Computed values

Formula & Case & Method & Remark & Passivation reaction energy (negative if exothermic) exchanging atoms with fcc Al and Si (Fermi level at mid-gap of Si0.75Ge0.25) [eV] \\
\hline
Si dangling bond (backed by two Ge and one Si) with Al in place of the Si near the interface of HfO2/SiO2 on Si0.75Ge0.25(001) strained to Si & 0.6 Å into the Si0.75Ge0.25 from interface 4, the lower (001) face of Si0.75Ge0.25 against SiO2 & hybrid DFT (HSE06) & one site in one model; the defect moves or rebonds away from this site; a hybrid's energy for a metal is a doubtful reference; not checked against measurements & -0.44 \\